Relaxed structures from a DFT study of Y on Ca's site next to a vacancy of Ca in CaF2 (Fm-3m)

They can include metastable forms and reference structures, such as a clean host or a free molecule. Learned potentials proposed many of the starting structures, and made any amorphous part.

A periodic cell (Ca38F80Y, net moment 1 μB), relaxed in HSE06:
119
Lattice="-5.4676 8.2014 8.2014 -8.2014 8.2014 -5.4676 -8.2014 -5.4676 8.2014" pbc="T T T"
F -6.687 6.677 -3.941
Ca -8.172 5.495 -2.745
F -6.834 4.103 -1.355
F -4.097 4.08 -1.371
F -9.556 6.844 -1.35
F -6.822 6.849 -1.291
F -9.543 9.575 -1.293
Ca -8.21 2.742 0.001
Ca -2.719 2.69 -0.007
Ca -5.467 5.445 0.007
Ca -10.919 5.469 -0.028
Ca -8.202 8.191 -0.008
Ca -10.946 10.938 0.01
F -12.309 4.121 1.344
F -12.258 6.852 1.334
F -4.174 1.323 1.368
F -6.866 1.369 1.369
F -9.572 4.11 1.367
F -6.841 4.098 1.386
F -4.102 4.083 1.37
F -9.551 6.832 1.381
F -6.83 6.83 1.396
F -12.294 9.534 1.37
F -9.557 9.57 1.393
F -12.352 12.227 1.375
F -1.522 1.523 1.52
F -15.044 4.099 1.596
Ca -2.698 0.03 2.718
Ca -10.929 2.734 2.724
Ca -5.462 2.734 2.735
Ca -13.576 5.56 2.7
Ca -10.896 8.213 2.74
Ca -13.649 10.882 2.737
Ca -8.191 5.476 2.754
F -15.111 4.023 3.544
F -15.101 12.276 4.042
F -6.851 -1.361 4.091
F -4.104 -1.37 4.069
F -12.224 1.378 4.085
F -9.535 1.367 4.097
F -6.819 1.366 4.095
F -4.087 1.372 4.101
F -12.365 4.122 4.117
F -9.598 4.096 4.124
F -6.848 4.101 4.133
F -4.112 4.113 4.103
F -15.014 6.775 4.107
F -12.273 6.847 4.093
F -9.563 6.829 4.138
F -6.822 6.853 4.096
F -15.038 9.54 4.106
F -12.298 9.529 4.106
F -9.556 9.576 4.108
F -12.355 12.225 4.107
F -15.207 14.859 4.178
Ca -5.455 0.002 5.442
Ca -13.64 2.635 5.439
Ca -8.194 2.714 5.448
Ca -16.497 5.503 5.441
Ca -8.273 -2.717 5.49
Ca -10.939 -0.01 5.459
Ca -10.956 5.466 5.46
Ca -5.448 5.502 5.482
Ca -13.684 8.194 5.475
Ca -8.171 8.23 5.478
Ca -16.408 10.914 5.49
Ca -10.941 10.929 5.47
F -15.01 4.116 6.553
F -6.806 -1.372 6.817
F -9.55 -1.284 6.837
F -12.295 1.345 6.821
F -9.568 1.421 6.834
F -6.829 1.358 6.821
F -7.017 6.665 6.768
F -17.793 6.839 6.823
F -15.058 6.835 6.841
F -12.319 6.825 6.814
F -9.651 9.519 6.84
F -17.777 9.556 6.841
F -15.056 9.567 6.836
F -12.352 9.566 6.836
F -17.774 12.288 6.805
F -15.035 12.3 6.808
F -12.276 4.08 6.859
F -6.892 4.085 6.905
F -9.526 4.153 6.876
F -9.596 6.779 6.906
Ca -8.2 0.011 8.192
Ca -10.952 2.716 8.206
Ca -13.677 5.465 8.159
Y -8.181 5.495 8.208
Ca -16.413 8.196 8.212
Ca -10.988 8.22 8.207
Ca -19.136 10.866 8.235
F -15.021 4.1 9.434
F -20.365 9.409 9.411
F -9.561 -1.276 9.548
F -12.303 1.361 9.528
F -9.537 4.155 9.522
F -9.588 6.783 9.515
F -9.569 1.422 9.572
F -12.282 4.095 9.624
F -17.788 6.839 9.557
F -15.039 6.828 9.564
F -12.317 6.818 9.557
F -17.711 9.581 9.579
F -15.028 9.571 9.565
Ca -10.953 0.004 10.924
Ca -13.675 2.731 10.925
Ca -16.417 5.481 10.92
Ca -19.187 8.22 10.933
Ca -13.678 8.199 10.928
Ca -10.967 5.467 10.979
F -12.304 1.393 12.222
F -15.021 4.113 12.183
F -17.793 6.837 12.296
F -15.054 6.838 12.299
F -12.298 4.116 12.465
F -15.202 4.26 14.857

A periodic cell (Ca38F80Y, charge -1), relaxed in HSE06:
119
Lattice="-5.4676 8.2014 8.2014 -8.2014 8.2014 -5.4676 -8.2014 -5.4676 8.2014" pbc="T T T"
F -6.893 6.899 -4.076
Ca -8.2 5.438 -2.698
F -6.794 4.102 -1.364
F -4.089 4.103 -1.364
F -9.569 6.816 -1.39
F -9.568 9.531 -1.384
F -6.834 6.825 -1.349
Ca -8.172 2.726 0.006
Ca -2.746 2.762 0.008
Ca -10.975 5.415 0
Ca -5.451 5.476 0.027
Ca -8.204 8.182 0.02
Ca -10.935 10.922 0.006
F -1.322 1.318 1.332
F -6.781 1.363 1.37
F -4.059 1.365 1.372
F -9.507 4.085 1.357
F -6.802 4.102 1.372
F -4.088 4.1 1.372
F -9.579 6.823 1.362
F -6.839 6.83 1.387
F -12.322 6.903 1.361
F -9.572 9.532 1.362
F -12.315 9.596 1.376
F -12.3 12.297 1.363
F -12.176 4.25 1.514
Ca -8.199 0.008 2.729
Ca -10.98 2.734 2.684
Ca -5.455 2.746 2.742
Ca -13.647 5.463 2.695
Ca -8.215 5.465 2.73
Ca -10.96 8.2 2.72
Ca -13.681 10.96 2.735
Ca -2.759 -0.02 2.769
F -6.834 -1.292 4.112
F -4.117 -1.312 4.116
F -9.586 1.37 4.086
F -6.843 1.407 4.096
F -4.102 1.366 4.1
F -15.096 4.035 4.127
F -4.096 4.045 4.116
F -9.593 4.109 4.089
F -6.84 4.115 4.096
F -15.039 6.806 4.107
F -12.318 6.845 4.099
F -9.613 6.838 4.096
F -6.915 6.84 4.148
F -15.038 9.565 4.094
F -12.32 9.591 4.102
F -9.611 9.57 4.094
F -15.038 12.332 4.103
F -12.3 12.336 4.106
F -14.992 15.08 4.059
F -12.35 1.368 4.164
F -12.358 4.101 4.163
Ca -8.217 2.746 5.445
Ca -5.436 5.485 5.441
Ca -8.256 8.201 5.448
Ca -10.934 0.003 5.453
Ca -5.48 0.026 5.469
Ca -13.655 2.732 5.516
Ca -16.402 5.49 5.507
Ca -10.963 5.46 5.455
Ca -13.676 8.207 5.473
Ca -16.437 10.925 5.509
Ca -10.935 10.945 5.462
F -17.611 9.413 6.69
F -17.616 12.443 6.681
F -9.571 -1.394 6.837
F -6.833 -1.332 6.829
F -12.3 1.359 6.842
F -9.565 1.354 6.799
F -6.846 1.404 6.834
F -12.308 4.104 6.845
F -9.577 4.099 6.8
F -6.846 4.14 6.829
F -15.031 6.83 6.839
F -12.303 6.834 6.839
F -9.578 6.825 6.833
F -14.956 9.57 6.841
F -12.257 9.56 6.832
F -9.559 9.577 6.838
F -14.959 12.281 6.844
F -15.04 4.099 6.856
F -17.776 6.764 6.855
F -6.857 6.905 6.894
F -7.018 -4.017 7.02
Ca -8.204 -0.001 8.203
Ca -10.936 2.725 8.197
Ca -8.235 5.438 8.2
Ca -13.666 5.468 8.23
Ca -16.428 8.24 8.206
Ca -10.926 8.19 8.213
F -12.297 1.375 9.53
F -9.577 1.356 9.5
F -12.298 4.091 9.528
F -9.576 4.083 9.498
F -9.563 -1.398 9.578
F -15.042 4.095 9.59
F -17.779 6.761 9.572
F -15.032 6.831 9.577
F -12.289 6.836 9.571
F -9.538 6.828 9.571
F -14.964 9.573 9.557
F -17.632 9.416 9.712
F -20.682 9.503 9.751
Ca -16.401 5.462 10.934
Ca -19.105 8.214 10.895
Y -21.851 10.938 10.919
Ca -10.93 0.046 10.985
Ca -13.631 2.735 10.99
Ca -10.938 5.419 10.983
F -12.45 1.226 12.182
F -12.455 4.252 12.184
F -17.765 6.832 12.304
F -15.034 6.838 12.301
F -15.115 4.104 12.356
Ca -13.636 5.467 13.642
F -15.053 4.038 15.098

A periodic cell (Ca38F80Y, net moment 1 μB), relaxed in DD-r2SCAN (45.6% exact exchange):
119
Lattice="-5.4035 8.1053 8.1053 -8.1053 8.1053 -5.4035 -8.1053 -5.4035 8.1053" pbc="T T T"
F -6.616 6.642 -3.876
Ca -8.075 5.428 -2.697
F -6.751 4.048 -1.327
F -4.044 4.02 -1.337
F -9.433 6.768 -1.326
F -6.729 6.757 -1.256
F -9.442 9.474 -1.254
Ca -8.109 2.704 0.012
Ca -2.67 2.652 0.007
Ca -10.784 5.404 -0.02
Ca -5.396 5.365 0.031
Ca -8.108 8.093 0.009
Ca -10.83 10.816 0.039
F -12.101 4.07 1.35
F -12.119 6.773 1.313
F -4.105 1.308 1.362
F -6.777 1.35 1.363
F -6.752 4.044 1.383
F -4.044 4.031 1.373
F -9.436 4.058 1.361
F -6.756 6.745 1.381
F -9.445 6.751 1.374
F -12.155 9.427 1.369
F -9.449 9.457 1.387
F -12.21 12.097 1.378
F -1.458 1.495 1.524
Ca -13.44 5.473 2.616
Ca -2.666 0.028 2.702
Ca -10.806 2.697 2.702
Ca -5.397 2.7 2.717
Ca -8.099 5.409 2.73
Ca -10.778 8.112 2.717
Ca -13.495 10.758 2.72
F -15.137 3.773 3.225
F -4.047 -1.349 4.022
F -12.149 6.756 4.034
F -6.751 6.769 4.048
F -14.92 12.121 4.009
F -6.757 -1.348 4.058
F -9.426 1.346 4.061
F -6.744 1.35 4.055
F -12.076 1.351 4.067
F -4.039 1.361 4.065
F -9.518 4.045 4.086
F -12.319 4.062 4.069
F -6.779 4.053 4.095
F -4.073 4.063 4.072
F -14.85 6.596 4.071
F -9.463 6.744 4.096
F -14.866 9.398 4.071
F -12.162 9.418 4.071
F -9.455 9.461 4.068
F -12.205 12.099 4.072
F -15.023 14.684 4.146
Ca -8.132 -2.721 5.431
Ca -10.793 -0.033 5.41
Ca -5.393 0.009 5.386
Ca -13.443 2.573 5.445
Ca -8.102 2.683 5.395
Ca -10.849 5.399 5.392
Ca -5.388 5.446 5.429
Ca -13.528 8.08 5.413
Ca -8.077 8.133 5.417
Ca -16.217 10.783 5.442
Ca -10.811 10.798 5.418
Ca -16.335 5.473 5.451
F -14.843 4.06 6.477
F -6.647 -3.936 6.716
F -6.938 6.595 6.691
F -12.182 6.735 6.738
F -17.565 12.156 6.741
F -14.854 12.154 6.736
F -9.434 -1.297 6.775
F -6.731 -1.292 6.761
F -12.129 1.303 6.779
F -9.451 1.388 6.763
F -6.752 1.368 6.754
F -12.132 4.016 6.764
F -6.811 4.043 6.83
F -9.422 4.095 6.801
F -9.495 6.693 6.822
F -17.605 6.781 6.787
F -14.897 6.759 6.775
F -14.876 9.449 6.768
F -12.204 9.442 6.761
F -9.527 9.406 6.77
F -17.57 9.456 6.772
Ca -8.109 0.003 8.104
Ca -10.814 2.679 8.121
Ca -13.518 5.398 8.073
Y -8.088 5.429 8.116
Ca -16.231 8.117 8.141
Ca -10.855 8.122 8.116
Ca -18.942 10.784 8.143
F -14.851 4.054 9.343
F -20.143 9.324 9.331
F -12.16 1.348 9.439
F -9.423 4.1 9.424
F -12.174 6.741 9.449
F -9.475 6.709 9.408
F -9.454 -1.26 9.47
F -9.456 1.401 9.471
F -12.142 4.054 9.451
F -14.863 6.747 9.457
F -17.583 6.763 9.472
F -17.521 9.475 9.484
F -14.854 9.457 9.468
Ca -10.834 0.017 10.82
Ca -13.515 2.706 10.795
Ca -16.223 5.416 10.808
Ca -10.838 5.402 10.839
Ca -18.964 8.136 10.82
Ca -13.515 8.096 10.814
F -12.172 1.371 12.104
F -14.86 4.056 12.063
F -12.167 4.055 12.163
F -14.865 6.749 12.161
F -17.582 6.755 12.17
F -15 4.186 14.713

A periodic cell (Ca38F80Y, charge -1), relaxed in DD-r2SCAN (45.6% exact exchange):
119
Lattice="-5.4035 8.1053 8.1053 -8.1053 8.1053 -5.4035 -8.1053 -5.4035 8.1053" pbc="T T T"
F -6.811 6.814 -4.027
Ca -8.107 5.375 -2.667
F -9.459 6.738 -1.371
F -9.457 9.421 -1.367
F -6.719 4.054 -1.346
F -4.046 4.055 -1.348
F -6.757 6.745 -1.334
Ca -8.08 2.695 0.008
Ca -2.717 2.728 0.008
Ca -10.847 5.355 0.002
Ca -5.391 5.411 0.026
Ca -8.111 8.087 0.019
Ca -10.81 10.794 0.007
F -1.313 1.305 1.319
F -9.4 4.039 1.343
F -9.469 6.745 1.348
F -12.179 6.819 1.345
F -9.462 9.423 1.348
F -12.159 12.147 1.349
F -6.707 1.347 1.355
F -4.016 1.348 1.356
F -6.727 4.054 1.358
F -4.044 4.052 1.357
F -6.76 6.75 1.369
F -12.174 9.48 1.36
F -12.038 4.197 1.497
Ca -8.106 0.008 2.698
Ca -2.729 -0.018 2.736
Ca -10.851 2.701 2.658
Ca -5.394 2.713 2.71
Ca -13.491 5.401 2.667
Ca -8.12 5.401 2.7
Ca -10.833 8.104 2.69
Ca -13.523 10.83 2.704
F -9.474 1.354 4.041
F -6.764 1.388 4.049
F -9.482 4.06 4.044
F -6.762 4.064 4.049
F -9.501 6.757 4.049
F -14.862 9.454 4.047
F -9.499 9.457 4.047
F -14.822 14.9 4.015
F -6.757 -1.28 4.062
F -4.071 -1.297 4.068
F -12.205 1.352 4.114
F -4.056 1.35 4.052
F -14.918 3.992 4.08
F -4.05 3.998 4.067
F -12.213 4.052 4.114
F -14.865 6.728 4.059
F -12.175 6.764 4.053
F -6.834 6.758 4.097
F -12.176 9.477 4.055
F -14.864 12.187 4.055
F -12.159 12.19 4.058
Ca -10.808 0.002 5.391
Ca -5.418 0.025 5.406
Ca -8.122 2.713 5.384
Ca -16.213 5.425 5.442
Ca -10.836 5.396 5.393
Ca -5.377 5.417 5.378
Ca -13.517 8.111 5.409
Ca -8.161 8.105 5.384
Ca -16.244 10.797 5.443
Ca -10.81 10.816 5.399
Ca -13.497 2.7 5.452
F -17.408 9.305 6.614
F -17.413 12.298 6.605
F -9.456 1.34 6.723
F -9.468 4.052 6.723
F -6.768 4.09 6.75
F -9.462 -1.376 6.757
F -6.757 -1.315 6.751
F -12.158 1.342 6.762
F -6.769 1.387 6.755
F -14.867 4.05 6.774
F -12.166 4.056 6.765
F -17.57 6.687 6.774
F -9.469 6.745 6.753
F -14.856 6.75 6.76
F -12.161 6.754 6.76
F -6.781 6.819 6.81
F -12.118 9.448 6.752
F -14.786 9.458 6.762
F -9.451 9.465 6.76
F -14.789 12.139 6.765
F -6.936 -3.963 6.934
Ca -8.11 -0.001 8.108
Ca -10.81 2.693 8.102
Ca -13.509 5.405 8.132
Ca -8.14 5.375 8.105
Ca -16.236 8.141 8.111
Ca -10.802 8.095 8.117
F -9.465 1.341 9.392
F -12.155 1.358 9.419
F -12.157 4.044 9.417
F -9.467 4.037 9.391
F -14.794 9.461 9.448
F -9.454 -1.38 9.466
F -14.868 4.046 9.475
F -17.572 6.684 9.46
F -9.43 6.749 9.46
F -14.859 6.751 9.465
F -12.148 6.756 9.46
F -17.432 9.308 9.599
F -20.44 9.382 9.633
Ca -16.212 5.398 10.807
Ca -18.886 8.114 10.771
Y -21.597 10.809 10.79
Ca -10.805 0.042 10.854
Ca -13.477 2.702 10.858
Ca -10.812 5.359 10.851
F -12.305 1.213 12.041
F -12.31 4.199 12.042
F -14.938 4.055 12.208
F -17.56 6.751 12.161
F -14.861 6.758 12.157
Ca -13.482 5.404 13.484
F -14.882 3.994 14.917

A periodic cell (Ca38F80Y, net moment 1 μB), relaxed in r2SCAN:
119
Lattice="-5.4383 8.1575 8.1575 -8.1575 8.1575 -5.4383 -8.1575 -5.4383 8.1575" pbc="T T T"
F -6.671 6.646 -3.938
Ca -8.132 5.462 -2.727
F -4.08 4.061 -1.362
F -6.802 4.078 -1.347
F -9.51 6.803 -1.338
F -6.791 6.807 -1.294
F -9.497 9.519 -1.296
Ca -8.17 2.726 0.004
Ca -2.711 2.675 -0.003
Ca -10.865 5.437 -0.021
Ca -5.442 5.418 0.006
Ca -8.157 8.148 -0.007
Ca -10.885 10.875 0.007
F -12.263 4.095 1.341
F -12.196 6.813 1.338
F -4.153 1.318 1.364
F -6.832 1.361 1.367
F -9.53 4.086 1.364
F -6.81 4.075 1.379
F -4.085 4.061 1.365
F -9.502 6.792 1.376
F -6.795 6.792 1.386
F -12.229 9.481 1.364
F -9.508 9.515 1.381
F -12.283 12.162 1.367
F -1.511 1.495 1.496
F -14.992 4.047 1.681
Ca -2.688 0.028 2.708
Ca -10.873 2.717 2.714
Ca -5.437 2.717 2.724
Ca -8.15 5.443 2.741
Ca -13.509 5.524 2.706
Ca -10.84 8.166 2.728
Ca -13.575 10.822 2.724
F -14.997 4.035 3.705
F -15.012 12.21 4.03
F -6.821 -1.36 4.077
F -4.086 -1.368 4.056
F -12.172 1.366 4.061
F -9.494 1.357 4.078
F -6.789 1.353 4.076
F -4.072 1.361 4.082
F -12.273 4.097 4.092
F -9.537 4.072 4.105
F -6.807 4.075 4.112
F -4.086 4.087 4.082
F -14.937 6.764 4.081
F -12.209 6.81 4.084
F -9.512 6.79 4.118
F -6.788 6.811 4.074
F -14.96 9.498 4.088
F -12.232 9.477 4.087
F -9.505 9.522 4.087
F -12.285 12.159 4.085
F -15.115 14.794 4.159
Ca -10.889 -0.007 5.433
Ca -5.429 -0.004 5.419
Ca -13.587 2.634 5.395
Ca -8.152 2.697 5.422
Ca -10.894 5.435 5.436
Ca -16.396 5.452 5.396
Ca -10.884 10.87 5.443
Ca -8.238 -2.701 5.471
Ca -5.418 5.467 5.454
Ca -13.612 8.151 5.45
Ca -8.129 8.184 5.453
Ca -16.322 10.853 5.463
F -14.938 4.086 6.573
F -6.965 6.637 6.733
F -6.774 -1.385 6.783
F -9.509 -1.281 6.805
F -12.238 1.344 6.785
F -6.794 1.342 6.787
F -9.522 1.408 6.799
F -12.217 4.06 6.82
F -9.48 4.124 6.841
F -17.691 6.793 6.782
F -14.974 6.789 6.799
F -12.25 6.788 6.787
F -17.682 9.498 6.807
F -14.976 9.511 6.803
F -12.284 9.516 6.803
F -9.597 9.47 6.806
F -17.684 12.215 6.777
F -14.96 12.231 6.777
F -6.85 4.056 6.864
F -9.543 6.75 6.867
Ca -13.606 5.43 8.124
Ca -8.159 0.009 8.153
Ca -10.899 2.7 8.162
Y -8.134 5.468 8.168
Ca -16.324 8.143 8.166
Ca -10.932 8.174 8.167
Ca -19.03 10.798 8.199
F -14.943 4.076 9.414
F -20.269 9.368 9.376
F -9.514 -1.284 9.495
F -12.241 1.354 9.484
F -9.521 1.405 9.522
F -9.491 4.125 9.482
F -9.542 6.749 9.477
F -17.692 6.797 9.507
F -14.957 6.788 9.513
F -12.251 6.778 9.515
F -17.618 9.52 9.53
F -14.951 9.515 9.516
F -12.22 4.072 9.582
Ca -10.893 -0.003 10.866
Ca -13.605 2.712 10.874
Ca -16.33 5.447 10.864
Ca -10.91 5.434 10.929
Ca -19.085 8.169 10.876
Ca -13.608 8.152 10.873
F -14.942 4.089 12.138
F -12.236 1.381 12.165
F -17.697 6.797 12.232
F -14.976 6.8 12.237
F -12.234 4.09 12.434
F -15.11 4.222 14.8

A periodic cell (Ca38F80Y, charge -1), relaxed in r2SCAN:
119
Lattice="-5.4383 8.1575 8.1575 -8.1575 8.1575 -5.4383 -8.1575 -5.4383 8.1575" pbc="T T T"
F -6.851 6.855 -4.054
Ca -8.16 5.409 -2.684
F -6.763 4.08 -1.355
F -4.072 4.082 -1.356
F -9.52 6.781 -1.38
F -9.519 9.483 -1.375
F -6.8 6.788 -1.343
Ca -8.133 2.712 0.007
Ca -2.735 2.747 0.009
Ca -10.92 5.387 0.001
Ca -5.426 5.446 0.027
Ca -8.163 8.138 0.019
Ca -10.879 10.863 0.007
F -1.322 1.316 1.329
F -6.751 1.355 1.363
F -4.043 1.357 1.365
F -9.463 4.065 1.352
F -6.772 4.08 1.366
F -4.07 4.079 1.366
F -9.531 6.787 1.356
F -6.804 6.793 1.379
F -12.257 6.861 1.353
F -12.252 9.541 1.369
F -9.523 9.484 1.356
F -12.237 12.227 1.357
F -12.123 4.217 1.498
Ca -8.159 0.008 2.715
Ca -10.924 2.719 2.673
Ca -5.429 2.731 2.727
Ca -13.576 5.434 2.682
Ca -8.173 5.436 2.716
Ca -10.903 8.156 2.706
Ca -13.61 10.9 2.722
Ca -2.746 -0.019 2.753
F -14.918 14.993 4.041
F -6.8 -1.29 4.088
F -4.097 -1.307 4.095
F -12.282 1.361 4.14
F -9.535 1.362 4.067
F -6.808 1.397 4.075
F -4.082 1.358 4.078
F -15.009 4.021 4.105
F -4.076 4.025 4.093
F -12.29 4.077 4.138
F -9.543 4.086 4.069
F -6.804 4.091 4.074
F -14.961 6.771 4.085
F -12.253 6.807 4.078
F -9.562 6.801 4.075
F -6.876 6.802 4.122
F -14.959 9.514 4.073
F -12.255 9.537 4.08
F -9.559 9.519 4.073
F -14.961 12.264 4.083
F -12.237 12.267 4.084
Ca -10.877 0.002 5.426
Ca -5.453 0.025 5.44
Ca -8.174 2.731 5.418
Ca -10.905 5.431 5.427
Ca -5.41 5.454 5.411
Ca -13.605 8.163 5.444
Ca -8.214 8.157 5.418
Ca -10.88 10.886 5.434
Ca -13.583 2.717 5.488
Ca -16.317 5.461 5.477
Ca -16.352 10.867 5.481
F -17.53 9.374 6.665
F -17.534 12.368 6.656
F -9.523 -1.384 6.801
F -6.8 -1.325 6.794
F -9.517 1.349 6.767
F -12.236 1.351 6.806
F -6.813 1.395 6.799
F -14.962 4.077 6.818
F -12.244 4.083 6.81
F -9.529 4.078 6.768
F -6.812 4.115 6.793
F -17.683 6.733 6.818
F -14.953 6.794 6.804
F -12.239 6.797 6.803
F -9.529 6.789 6.797
F -6.824 6.861 6.849
F -14.884 9.519 6.805
F -12.197 9.509 6.796
F -9.512 9.526 6.803
F -14.886 12.217 6.809
F -6.97 -3.996 6.969
Ca -8.163 -0.001 8.161
Ca -10.88 2.711 8.155
Ca -13.597 5.44 8.185
Ca -8.192 5.409 8.158
Ca -10.871 8.146 8.169
Ca -16.344 8.197 8.163
F -9.515 -1.387 9.528
F -12.234 1.368 9.483
F -9.527 1.35 9.455
F -14.963 4.072 9.536
F -12.236 4.069 9.48
F -9.528 4.063 9.454
F -17.685 6.729 9.521
F -14.956 6.796 9.526
F -12.227 6.799 9.521
F -9.492 6.791 9.521
F -14.892 9.523 9.509
F -20.561 9.449 9.685
F -17.552 9.376 9.653
Ca -19.006 8.168 10.839
Ca -10.874 0.046 10.927
Ca -13.562 2.72 10.931
Ca -16.316 5.433 10.876
Ca -10.882 5.391 10.924
Y -21.732 10.878 10.856
F -12.377 1.228 12.127
F -12.381 4.218 12.128
F -17.673 6.795 12.238
F -14.956 6.8 12.235
F -15.032 4.081 12.285
Ca -13.566 5.438 13.569
F -14.977 4.023 15.009

A periodic cell (Ca38F80Y, net moment 1 μB), relaxed in HSEsol:
119
Lattice="-5.3992 8.0988 8.0988 -8.0988 8.0988 -5.3992 -8.0988 -5.3992 8.0988" pbc="T T T"
F -6.614 6.596 -3.899
Ca -8.073 5.422 -2.705
F -6.752 4.048 -1.335
F -4.05 4.031 -1.35
F -9.44 6.755 -1.327
F -6.74 6.758 -1.28
F -9.43 9.452 -1.281
Ca -8.11 2.706 0.006
Ca -2.69 2.656 -0.002
Ca -10.785 5.399 -0.022
Ca -5.402 5.377 0.01
Ca -8.097 8.09 -0.005
Ca -10.809 10.798 0.011
F -12.166 4.068 1.332
F -12.106 6.767 1.325
F -4.123 1.306 1.355
F -6.782 1.351 1.357
F -6.759 4.045 1.371
F -4.055 4.031 1.357
F -9.458 4.057 1.355
F -9.433 6.744 1.367
F -6.746 6.744 1.377
F -12.142 9.414 1.356
F -9.439 9.448 1.373
F -12.196 12.075 1.359
F -1.502 1.492 1.497
F -14.874 4.028 1.646
Ca -2.669 0.027 2.691
Ca -10.795 2.699 2.696
Ca -5.397 2.697 2.705
Ca -8.091 5.405 2.722
Ca -13.407 5.489 2.679
Ca -10.761 8.109 2.709
Ca -13.479 10.744 2.706
F -14.908 3.987 3.576
F -4.056 -1.357 4.026
F -6.77 -1.349 4.049
F -6.74 1.344 4.048
F -12.081 1.357 4.036
F -6.739 6.763 4.045
F -14.908 12.121 3.999
F -9.424 1.348 4.05
F -4.042 1.351 4.054
F -9.472 4.044 4.077
F -6.76 4.046 4.084
F -12.197 4.068 4.065
F -4.058 4.057 4.054
F -14.829 6.703 4.056
F -9.444 6.741 4.089
F -12.12 6.762 4.053
F -14.852 9.425 4.06
F -12.145 9.41 4.059
F -9.438 9.454 4.059
F -12.198 12.073 4.058
F -15.013 14.679 4.134
Ca -8.175 -2.684 5.43
Ca -10.807 -0.009 5.396
Ca -5.39 -0.002 5.379
Ca -13.481 2.609 5.367
Ca -8.093 2.677 5.384
Ca -16.284 5.422 5.369
Ca -10.818 5.396 5.397
Ca -5.38 5.428 5.415
Ca -13.514 8.091 5.412
Ca -8.071 8.124 5.413
Ca -16.205 10.775 5.425
Ca -10.806 10.791 5.406
F -14.83 4.057 6.516
F -6.724 -1.368 6.736
F -12.146 1.331 6.74
F -6.745 1.335 6.74
F -6.923 6.583 6.683
F -17.567 6.749 6.739
F -12.164 6.737 6.738
F -17.556 12.13 6.729
F -14.851 12.143 6.728
F -9.438 -1.273 6.757
F -9.452 1.396 6.752
F -12.128 4.029 6.77
F -6.805 4.028 6.819
F -9.412 4.094 6.794
F -14.869 6.743 6.754
F -9.476 6.697 6.821
F -17.555 9.433 6.759
F -14.868 9.443 6.756
F -12.196 9.445 6.755
F -9.528 9.401 6.758
Ca -8.1 0.007 8.095
Ca -10.819 2.679 8.105
Ca -13.509 5.391 8.065
Y -8.079 5.424 8.11
Ca -16.208 8.088 8.111
Ca -10.853 8.114 8.109
Ca -18.895 10.725 8.138
F -14.836 4.047 9.346
F -20.117 9.296 9.304
F -9.445 -1.271 9.431
F -12.152 1.344 9.418
F -9.422 4.095 9.413
F -17.566 6.749 9.441
F -14.851 6.74 9.445
F -12.164 6.73 9.446
F -9.473 6.696 9.406
F -14.843 9.448 9.45
F -9.452 1.395 9.455
F -12.132 4.043 9.505
F -17.492 9.455 9.463
Ca -10.816 -0.001 10.791
Ca -13.506 2.695 10.796
Ca -16.212 5.409 10.788
Ca -10.833 5.394 10.849
Ca -18.947 8.111 10.8
Ca -13.51 8.093 10.796
F -12.15 1.371 12.079
F -14.836 4.059 12.051
F -17.569 6.748 12.147
F -14.866 6.751 12.149
F -12.147 4.06 12.324
F -15.006 4.197 14.689
